First-principles data

According to DFT-PBEsol, AlInO₃ (No. 8) (biaxially strained by +0.8% in the (010) plane) has an energy relative to the unstrained structure of 1.276 meV per atom and a mean biaxial stress (tension positive) of 2.627 GPa.
According to PET-OMat-S (machine-learned potential), ZrTiSi2 (P21/m) (+0.5% biaxial strain in the (100) plane) has an energy relative to the unstrained structure of 0.747 meV per atom and a mean biaxial stress (tension positive) of 1.439 GPa.
At the DFT (LDA) level, CdMg₂O₄Zn (No. 12) (biaxially strained by +2% in the (100) plane) (remark: doubtful: it includes the strain energy of another functional's geometry) shows an energy relative to the unstrained structure of 14.32 meV per atom.
At the DFT-PBEsol level, AlAs₂In₃Sb₂ (No. 5) (biaxially strained by +0.8% in the (100) plane) shows an energy relative to the unstrained structure of 0.657 meV per atom and a mean biaxial stress (tension positive) of 0.556 GPa.
At the CHGNet 0.3.0 (machine-learned potential) level, tetragonal Ruddlesden-Popper Hf₂O₇Sr₃ (-1.2% [110] uniaxial strain) shows an energy relative to the unstrained structure of 0.861 meV per atom and a σ_uniaxial (tensile > 0) of -1.591 GPa.
According to MACE-MPA-0+D3(BJ) (machine-learned potential), HfO₆Sr₂Zr (No. 87) (ε_biax = -3% in the (110) plane, all other strains zero) has an energy relative to the unstrained structure of 35.44 meV per atom and a mean biaxial stress (tension positive) of -14.69 GPa.
At the DFT (LDA) level, MgS₃Zn₂ (No. 156) (ε_biax = +3% in the (0001) plane, all other strains zero) shows an energy relative to the unstrained structure of 17.74 meV per atom and a mean biaxial stress (tension positive) of 4.764 GPa.
At the PBEsol+D3 level, AsIn₃PSb (No. 44) (ε_biax = +1.5% in the (001) plane, all other strains zero) shows an energy relative to the unstrained structure of 5.039 meV per atom and a mean biaxial stress (tension positive) of 1.766 GPa.
At the CHGNet 0.3.0 (machine-learned potential) level, MnTe (No. 194) (biaxially strained by -1% in the (0001) plane) shows an energy relative to the unstrained structure of 1.018 meV per atom and a mean biaxial stress (tension positive) of -0.666 GPa.
At the PET-MAD-S 1.6 (machine-learned potential) level, HfZr3O8 (Amm2) (-3% biaxial strain in the (001) plane) shows an energy relative to the unstrained structure of 38.09 meV per atom and a mean biaxial stress (tension positive) of -18.84 GPa.
According to MACE-MPA-0 (machine-learned potential), MoN (No. 194) (biaxially strained by +2% in the (0001) plane) has an energy relative to the unstrained structure of 18.32 meV per atom and a mean biaxial stress (tension positive) of 14.06 GPa.
At the PET-OMat-S+D3(BJ) (machine-learned potential) level, F₃I (No. 36) (sheared by +4.5% between the [001] and [010] axes) shows an energy relative to the unstrained structure of 1.083 meV per atom and a shear stress τ of 0.481 GPa.